DFT results

According to PBEsol, the band of the Si-O stretch of OH bonded to Si (mixed with the bend of OH bonded to Si; motion of the slab's own bonds; the 3rd highest in wavenumber of 3 such; one mode per cell) at the reacting site after the step O-HfBr3* + H → O-HfBr2* + HBr (earlier: HfBr4 binds at O-H and loses Br as HBr) on low-cristobalite SiO₂(101) (single-silanol coverage: 4.9 nm⁻²) (computational cell 1.6 nm² in area) (remark: such values missed their lab check in r2SCAN+rVV10; the product may have lower forms; less sure, as it couples to atoms that were held) has a harmonic wavenumber of 858 cm-1.